The reaction C2F3O2* + H2 → CF3COOH + H* at a full inhibitor layer of CF3COOH (bound by CF3COOH → C2O2F3* + ½ H2; 5.6 per nm²) on clean TiN (100) facet (1.78 nm² supercell) was studied in RPBE//r2SCAN+rVV10 (remark: r2SCAN+rVV10 missed its lab check on layers' densities and losses; a higher saddle may lie on the way), where its activation barrier (from the adsorbed state) equals 1.87 eV and its transition-state energy (relative to the separated reactants) equals 1.86 eV.

The reaction Ru(C6H6)(chd) → C12H13Ru* + H* (by C-H scission; Ru(C6H6)(chd) = (benzene)(1,3-cyclohexadiene)ruthenium) at a full inhibitor layer of aniline (bound by aniline → C6H6N* + ½ H2; 5.4 per nm²), less one molecule per cell, on clean Cu(111) (1.48 nm² surface unit cell, gas-phase pressure of 10 Pa) was studied in transition-state theory on r2SCAN+rVV10 (remark: not checked against measurements; a higher saddle may lie on the way; a surface atom is drawn up, over an unknown barrier; an unconfirmed saddle; assumes that the H is carried off; with estimated vibrations), where its log10 of the net rate per site in s⁻¹, ignoring competing reactions (150 °C) equals -36.9, its log10 of the net rate per site in s⁻¹, ignoring competing reactions (250 °C) equals -29.9 and its log10 of the net rate per site in s⁻¹, ignoring competing reactions (350 °C) equals -25.2.

Within transition-state theory on r2SCAN+rVV10, the reaction [C2H3O2]* + Mo(MeCp)(CO)2(NO) → [C2H3O2]Mo(MeCp)(CO)(NO)* + CO (Mo(MeCp)(CO)2(NO) = dicarbonyl(methylcyclopentadienyl)(nitrosyl)molybdenum) at a full inhibitor layer of acetic acid (bound by AcOH + OH* → C2H3O2* + H2O; 3.4 per nm²) on amorphous SiO2 surface bearing 4.1 OH groups per nm² (1.45 nm² surface unit cell, gas-phase pressure of 10 Pa) (remark: not checked against measurements; from a constrained structure, not a true saddle; one patch of a glass that a learned potential made; the slab has a lower form; with estimated vibrations) is found to have a Arrhenius activation energy of the reaction from the adsorbed state (250 °C) of 1.53 eV, a log10 of the prefactor of the reaction from the adsorbed state in s⁻¹ (250 °C) of 12.8, a log10 of the rate constant of the reaction from the adsorbed state in s⁻¹ (250 °C) of -1.9, a log10 of the reverse rate constant in s⁻¹ (250 °C) of 12.1 and a log10 of the reaction probability per collision (250 °C) of -13.8.

The reaction LaCp3 → C15H14La* + H* (by C-H scission; LaCp3 = tris(cyclopentadienyl)lanthanum) at a full inhibitor layer of butanethiol (bound by BuSH → C4H9S* + ½ H2; 6.1 per nm²), less one molecule per cell, on clean W(110) (1.48 nm² surface unit cell, gas-phase pressure of 10 Pa) was studied in transition-state theory on optB88-vdW//r2SCAN+rVV10 (remark: not checked against measurements; from a constrained structure, not a true saddle; the final products' energy is unknown; the inhibitors move aside, over an unknown barrier; the reference layer relaxed to a lower form; the top may be a constrained point on the way into the layer; with estimated vibrations), where its log10 of the net rate per site in s⁻¹, ignoring competing reactions (150 °C) equals -40.2, its log10 of the net rate per site in s⁻¹, ignoring competing reactions (250 °C) equals -33.0 and its log10 of the net rate per site in s⁻¹, ignoring competing reactions (350 °C) equals -28.1.

Tetrakis(dimethylamido)hafnium adsorbed on Si0.5Ge0.5(100), with OH on each dimer's Si and H on its Ge, on alternate sides of the row (1.22 nm² cell) was studied in transition-state theory on ωB97M-V//r2SCAN+rVV10 (remark: not checked against measurements; one random arrangement of the alloy), where its log10 of the rate constant of molecular desorption in s⁻¹ (150 °C) equals 10.7.

The reaction O-H* + Mo(NtBu)2(NMe2)2 → O-Mo(NtBu)2(NMe2)* + HNMe2 (Mo(NtBu)2(NMe2)2 = bis(tert-butylimido)bis(dimethylamido)molybdenum) at a full inhibitor layer of ethanol (bound by EtOH + OH* → C2H5O* + H2O; 5.4 per nm²), less one molecule per cell, on amorphous Al2O3 with 7.2 OH per nm² (1.11 nm² cell, gas at 10 Pa) was studied in transition-state theory on HSE06-D3(BJ)//r2SCAN+rVV10 (remark: not checked against measurements; crowded by its periodic images; from a constrained structure, not a true saddle; one patch of a glass that a learned potential made; the slab has a lower form; the top may be a constrained point on the way into the layer; with estimated vibrations), where its log10 of the rate constant of the reaction from the adsorbed state in s⁻¹ (250 °C) equals -13.4.

Within transition-state theory on optB88-vdW//r2SCAN+rVV10, the reaction MoO2Cl2 → MoO2Cl* + Cl* at a full inhibitor layer of (dimethylamino)trimethylsilane (bound by SiMe3(NMe2) → SiC5H14N* + ½ H2; 2.2 per nm²), less one molecule per cell, on clean Ru(10-10) (0.92 nm² surface unit cell, gas-phase pressure of 10 Pa) (remark: not checked against measurements; its electronic state is in doubt; r2SCAN+rVV10's magnetism here may be an artefact; the product can fall back, so it assumes a further step that takes 1 s; with estimated vibrations) is found to have a log10 of the net rate per site in s⁻¹, ignoring competing reactions (250 °C) of 4.1, a log10 of the net rate per site in s⁻¹, ignoring competing reactions (400 °C) of 3.6 and a log10 of the net rate per site in s⁻¹, ignoring competing reactions (550 °C) of 3.1.

Within transition-state theory on optB88-vdW//r2SCAN+rVV10, the reaction O-H* + MoCl5 → O-MoCl4* + HCl at a full inhibitor layer of trimethoxy(propyl)silane (bound by Si(nPr)(OMe)3 + H* → SiC5H13O2* + CH4O; 2.0 per nm²) on W native oxide, modeled as a-WO3 with 4.1 OH/nm² (1.46 nm² surface unit cell, gas-phase pressure of 10 Pa) (remark: not checked against measurements; a surface atom is drawn up, over an unknown barrier; one patch of a glass that a learned potential made; with estimated vibrations) is found to have a Arrhenius activation energy of desorption of the gaseous product (400 °C) of 0.65 eV and a log10 of the rate constant of desorption of the gaseous product in s⁻¹ (400 °C) of 9.9.

Within transition-state theory on rev-vdW-DF2//r2SCAN+rVV10, the reaction Ru(dmbd)(CO)3 → Ru(dmbd)(CO)2* + CO (Ru(dmbd)(CO)3 = tricarbonyl(2,3-dimethylbutadiene)ruthenium) on OH-terminated monoclinic HfO2(-111) (2.3 terminal and 2.3 bridging OH nm⁻²) (1.31 nm² surface unit cell, gas-phase pressure of 10 Pa) (remark: this method missed its lab check on sticking probabilities; with estimated vibrations) is found to have a log10 of the net rate per site in s⁻¹, ignoring competing reactions (150 °C) of -10.6, a log10 of the net rate per site in s⁻¹, ignoring competing reactions (250 °C) of -8.9, a log10 of the net rate per site in s⁻¹, ignoring competing reactions (350 °C) of -7.7 and a log10 of the net rate per site in s⁻¹, ignoring competing reactions (450 °C) of -6.8.

Within r2SCAN+rVV10, the reaction Ru(EtCp)2 → C14H17Ru* + H* (by C-H scission; Ru(EtCp)2 = bis(ethylcyclopentadienyl)ruthenium) at a full inhibitor layer of trimethoxy(propyl)silane (bound by Si(nPr)(OMe)3 → SiC6H15O3* + ½ H2; 1.4 per nm²) on clean Co(0001) (1.47 nm² supercell) (remark: not checked against measurements; the inhibitors move aside, over an unknown barrier) is found to have a reaction energy (from the separated reactants to the adsorbed products) of -0.87 eV.

Within transition-state theory on r2SCAN+rVV10, H2 adsorbed on a full inhibitor layer of pyridine (bound by pyridine → C5H4N* + ½ H2; 4.6 per nm²) on bare Mo(110) (1.54 nm² cell, gas at 10 Pa) (remark: this method missed its lab check on layers' densities and losses) is found to have a log10 of the equilibrium fractional coverage by the intact molecule, ignoring reactions (250 °C) of -7.7.

Within optB88-vdW//r2SCAN+rVV10, tetrakis(ethylmethylamido)hafnium adsorbed on clean WC(0001) (W-terminated) (0.88 nm² supercell) (remark: not checked against measurements; a lower, reacted state exists; crowded by its periodic images) is found to have a molecular adsorption energy (negative if bound) of -3.62 eV.

Within transition-state theory on ωB97M-V//r2SCAN+rVV10, the reaction N-H* + Ru(EtCp)2 → N-Ru(EtCp)* + EtCpH (Ru(EtCp)2 = bis(ethylcyclopentadienyl)ruthenium) at a full inhibitor layer of phenol (bound by phenol → C6H5O* + H*; 1.7 per nm²) on NH2/NH-terminated amorphous Si3N4 (4.3 NH2/nm², 4.3 NH/nm²) (1.16 nm² surface unit cell, gas-phase pressure of 10 Pa) (remark: not checked against measurements; its edge-sharing tetrahedra may be unusually reactive; one patch of a glass that a learned potential made; the slab has a lower form; with estimated vibrations) is found to have a log10 of the net rate per site in s⁻¹, ignoring competing reactions (150 °C) of -25.6, a log10 of the net rate per site in s⁻¹, ignoring competing reactions (250 °C) of -21.0 and a log10 of the net rate per site in s⁻¹, ignoring competing reactions (350 °C) of -17.8.

Within rev-vdW-DF2//r2SCAN+rVV10, the reaction MoO2Cl2 → MoO2Cl* + Cl* at a full inhibitor layer of aniline (bound by aniline → C6H6N* + ½ H2; 3.9 per nm²) on clean c-TaN(100), distorted (1.54 nm² supercell) (remark: not checked against measurements; a surface atom is drawn up, over an unknown barrier; its electronic state is in doubt; the ideal slab's distortion is peculiar to this cell) is found to have a reaction energy (from the separated reactants to the adsorbed products) of -0.70 eV.

Within transition-state theory on r2SCAN+rVV10, the reaction Mo(PhEt)2 → C16H19Mo* + H* (by C-H scission; Mo(PhEt)2 = bis(ethylbenzene)molybdenum) on clean (001) surface of C54-TiSi2 (1.57 nm² surface unit cell, gas-phase pressure of 10 Pa) (remark: this method missed its lab check on sticking probabilities; a higher saddle may lie on the way; crowded by its periodic images; the adsorbed molecule has a nearly broken bond; the slab has a lower form) is found to have a Arrhenius activation energy of the reaction from the adsorbed state (250 °C) of 0.38 eV, a log10 of the prefactor of the reaction from the adsorbed state in s⁻¹ (250 °C) of 14.7 and a log10 of the rate constant of the reaction from the adsorbed state in s⁻¹ (250 °C) of 11.0.

The reaction [C2H5O]* + Hf(NMe2)4 → NMe2* + [C2H5O]Hf(NMe2)3 (Hf(NMe2)4 = tetrakis(dimethylamido)hafnium) at a full inhibitor layer of ethanol (bound by EtOH + OH* → C2H5O* + H2O; 5.7 per nm²), less one molecule per cell, on wurtzite CoO(0001) with 5.7 bridging OH per nm² (a model of native cobalt oxide) (1.40 nm² supercell) was studied in rev-vdW-DF2//r2SCAN+rVV10 (remark: not checked against measurements; other bonds change too; this method nearly closes the oxide's gap), where its reaction energy (from the separated reactants to the separated products) equals 0.03 eV.